crystal; symmetry; case; theory; remark; classical capture barrier from the configuration-coordinate curves (electron capture at charge 0) [eV]
wurtzite GaN; P63mc; Be on Ga's site next to Mg on Ga's site, net spin 0 μB at charge 0 and 1 μB at charge -1; DD-r2SCAN; "one charge is never the lowest (negative U); the spin is unsure; one vibration describes it poorly; the carrier changes its orbital on the way; from an extrapolated curve; such barriers missed their lab check, and real ones can be far lower"; 0.01